Crystal; Case; Method; Remark; Lower bound on log10(r_uptake on Ru(0001) / r_uptake on SiOCH) at 350 °C; Upper bound on log10 of the uptake-rate ratio, Ru(0001) to SiOCH, at 350 °C
clean Ru(0001) vs. SiOCH modelled as methylated a-SiO2 with 2.8 Si-CH3/nm² and 1.4 OH/nm²; "initial uptake of (1-ethyl-1,4-cyclohexadiene)(ethylbenzene)ruthenium after the inhibitor (dimethylamino)trimethylsilane (100 Pa; a full layer wherever it stays), precursor gas at 10 Pa"; transition-state theory on rev-vdW-DF2//r²SCAN+rVV10 (no better than guessing on published processes); "this method missed its lab check on sticking probabilities; first steps on ideal surfaces, not a film's selectivity; one patch of a glass that a learned potential made; the limits are for a further step that takes 1 s or no time; the slab may have a lower form; this approach missed its lab check on selectivity; uptake on Ru(0001) is rough; uptake on SiOCH may be too low"; -4.2; -1.3